First-principles data

Calculations on the recoil ejection of Mo from the surface of ML MoS2:F (F in place of S, 1.4 per nm²) (Mo launched straight out along the surface normal, E_recoil = 17.59 eV, 5×Mo-S + 1×Mo-F bonds, 1.58 Å under the highest atom, A = 1.40 nm², T = 0 K, one run) with r²SCAN molecular dynamics yield a peak pull-back force F_max(Mo) of 13.34 eV/Å, an outward normal displacement of Mo at peak force of 0.70 angstrom, a polar emission angle as the Mo comes clear of the surface of 30 degrees, a lateral translational energy of Mo upon detachment from the surface of 0.11 eV, an E_k(slab) when the Mo gets clear of the surface of 3.70 eV and a Δr_max of the slab atoms as the ejected Mo comes clear of 0.73 angstrom. With r²SCAN+rVV10//rev-vdW-DF2, we obtain for AlH2(Me-amd) adsorbed on Al-terminated NiAl(100) (Me-amd: N,N'-dimethylacetamidinate) (remark: the same calculation in rev-vdW-DF2 missed its lab check) an adsorbate binding energy (negative = attractive) of -4.02 eV and a formation energy relative to Al(s), CH4(g), NH3(g) and H2(g) of 0.74 eV.